Calculated properties

LDA on r²SCAN+rVV10 geometries gives a free-standing (111) film of 5 cation layers cut from polar orthorhombic (Pca21) ZrO2 (polar axis c, with 2 H2O taken up on each face per 46 Å² cell) (remark: not checked against measurements; includes the effect of the field from its faces' net charge; it may have no barrier to the lower form; only metastable) a slab energy in excess of the bulk crystal and free H₂O at 0 K, divided by the total area of both surfaces of 0.361 J m-2 and a ΔE vs. bulk m-phase (P21/c) and free H₂O at 0 K of 143.3 meV per cation.
r²SCAN+rVV10 predicts that a freestanding Hf₀.₅Zr₀.₅O₂ membrane with (001) faces and 6 cation layers, derived from the polar oIII polymorph (Pca2_1) (c-axis bulk polarization, alternating hafnium and zirconium planes, uncovered surfaces, face polarity assigned as cut) (remark: not checked against measurements; the film left that phase as it relaxed, and what it became depends on the search) has a surface excess energy per unit area relative to the parent crystal, averaged over both sides of 1.912 J m-2, an E − E(bulk monoclinic P21/c) of 565.4 meV per cation and a ΔE_vac (P+ surface minus P− surface) of -0.06 eV.
r²SCAN on r²SCAN+rVV10 geometries predicts that a freestanding HfO₂ membrane with (001) faces and 4 cation layers, derived from the polar oIII polymorph (Pca2_1) (polar c axis, 2 O replaced by 2 F apiece on each surface per 26 Å² cell, faces labeled by the as-cut polarization) (remark: not checked against measurements; the film left that phase as it relaxed, and what it became depends on the search) has an area-normalized excess energy ΔE/2A (average of both faces, relative to the crystal and free HF and H₂O at 0 K) of -1.612 J m-2, an energy above the monoclinic bulk (space group P21/c), with HF and H₂O referenced to the free molecules at 0 K of -597.5 meV per cation and a ΔE_vac (P+ surface minus P− surface) of 0.00 eV.